DFT results

- Sn3Mo on amorphous ZrO2: r²SCAN with HSE06 band edges (remark: a learned potential made the glass; doubtful) hole barrier 3.606 eV